DFT results

α-gallium mononitride, Fe-on-Ga substitution complexed with a N interstitial, charge 0, spin 2, about Cs symmetry, nucleus: Ga with 4 N at 1.94 to 1.96 Å, 3.18 Å from the atom with the most spin / PBEsol on HSE06 geometries (remark: the isotropic part lacks core polarization) / A_iso(⁶⁹Ga): 1.29 MHz / b(⁶⁹Ga) (axial hf term, A∥ = a + 2b): 0.69 MHz
the gas-phase protolysis MoCl3I + HI → MoCl2I2 + HCl / ωB97X-D3(BJ) / internuclear separation of the reacting Mo–Cl bond in the first reactant: 2.22 angstrom / Mayer bond order in reactant 1 of the Mo–Cl bond involved in the reaction: 1.12 / atomic charge of Mo in the first reactant from Hirshfeld population analysis: 0.54 e / internuclear distance of the reacting H–I bond in the second reactant: 1.61 angstrom / BO_Mayer(H–I) of the reacting bond in reactant 2: 0.99
isolated Mo adatom on Pd(111) at an A step (square microfacet) / transition-state theory on RPBE with PBEsol's prefactor (remark: the same calculation in r2SCAN+rVV10 missed its lab check on barriers; the adatom is metastable, as it's lower once it enters or rearranges the surface; functionals disagree on its spin; the slab's magnetism may be an artefact) / periphery-diffusion hopping rate per path along the foot of the step at 25 °C: 0.16 s⁻¹ / periphery-diffusion hopping rate per path along the foot of the step at 100 °C: 78 s⁻¹ / periphery-diffusion hopping rate per path along the foot of the step at 250 °C: 94000 s⁻¹ / periphery-diffusion hopping rate per path along the foot of the step at 400 °C: 4.8e+06 s⁻¹
a-In-Ga-O (cation ratio In:Ga = 1:2), In atom (bonded to 5 O; 2.89 Å from the defect) at an O vacancy holding one H (charge -1; as H on metal; the missing O was bonded to 1 In and 2 Ga; nearest metals Ga at 1.7 Å, Ga at 1.9 Å, In at 2.2 Å, In at 3.2 Å and Ga at 3.5 Å) / LAK on r2SCAN geometries (remark: such values missed their lab check, which had only other elements; a learned potential made the glass; the structure isn't a minimum in HSE06; metals trap two of the electrons, and in HSE06 such forms are almost never as stable as charge +1) / ¹¹⁵In quadrupole coupling C_Q (eQV_zz/h): -158 MHz